[r2SCAN] SnC₅Si₂ [Amm2]: atomic volume = 12.9 Å^3/atom